First-principles data

[HSE06 at r2SCAN's lattice] wurtzite ZnO (P63mc, no. 186), hydrogen-copper pair (H_i–Cu_Zn), charge +1, Cs symmetry, local vibrational mode: the highest of 4, mainly a stretch of O-H: ω_harm = 3770 1/cm